Calculated properties

[HISS] zinc blende gallium(III) arsenide (space group F-43m, no. 216), Ir_Ga, net spin 2 μB at charge 0 and 3 μB at charge -1 (remark: the spin is unsure; such barriers missed their lab check, and real ones can be far lower): ΔE_b for electron capture, q = 0 (classical, from potential energy curves along the configuration coordinate) = 0.73 eV, electron capture barrier from Marcus theory (initial charge state 0) = 0.70 eV, Marcus activation energy for hole capture by the defect in charge state -1 = 0.76 eV